When TaSi4C5 [R3m] is calculated with DFT-PBEsol, the unit cell dimension a is 3.126 angstrom and the lattice parameter c is 39.24 angstrom. We ran DFT-PBEsol on MgZn2O3 [No. 156] and found that its unit cell dimension a is 3.252 angstrom and its lattice parameter c is 15.47 angstrom. When Sn-site Cu in Pb3SnO4 [No. 99] (1 out of 4) is calculated with rev-vdW-DF2, the unit cell dimension a is 3.971 angstrom, the lattice parameter c is 9.987 angstrom, the average distance from the dopant site to its 4 nearest neighbors is 1.983 angstrom and the per-atom volume change ΔV/V0 is -0.826 %. We ran DFT-PBEsol on Na2CdCl4 [No. 55] and found that its unit cell dimension a is 6.984 angstrom, its length of lattice vector b is 11.83 angstrom and its lattice parameter c is 3.919 angstrom.